{"formula": "Al₂O₅V", "sg": "Cmcm, orthorhombic", "xc": "r²SCAN+U+rVV10", "crystallographic density D_x [g/cm³]": 3.85, "energy relative to the most stable decomposition products [meV per atom]": 54}
{"formula": "Be₂S₃Zn", "sg": "Fdd2, orthorhombic", "xc": "r2SCAN", "shear modulus [GPa]": 55, "Young's modulus [GPa]": 137}
{"formula": "antiperovskite CInY₃ (210)", "xc": "r2SCAN", "work function Φ [eV]": 3.0}
{"formula": "LiTeBr4", "sg": "P-1", "xc": "r²SCAN+rVV10", "magnetic moment per atom [Bohr magnetons per atom]": 0.0}
{"formula": "Cu₂₄Mo₃OsSe₃₂Ti₄", "sg": "I4̄2m, tetragonal", "xc": "r2SCAN", "remark": "the magnetic order is undecided", "magnetic moment per atom [Bohr magnetons per atom]": 0.0}
{"formula": "Al₂₄Ca₁₆Cr₃O₆₄W", "sg": "I4̄, tetragonal", "xc": "r2SCAN", "crystallographic density D_x [g/cm³]": 2.74, "energy relative to the most stable decomposition products [meV per atom]": 26, "cohesive energy [eV/atom]": 6.10}
{"formula": "12R-CrCs₂F₆Na", "xc": "r²SCAN+U", "remark": "the magnetic order is undecided", "max. atomic moment [μ_B]": 2.42, "magnetization [T]": 0.21, "magnetic energy difference ΔE = E_other − E_FM (lowest-energy other order) [meV per magnetic atom]": 0.0}
{"formula": "MoTaTi", "sg": "I4mm, tetragonal", "xc": "r2SCAN", "crystallographic density D_x [g/cm³]": 10.75, "energy relative to the most stable decomposition products [meV per atom]": 65, "cohesive energy [eV/atom]": 6.16, "density of states at the Fermi energy [per eV per atom]": 1.36}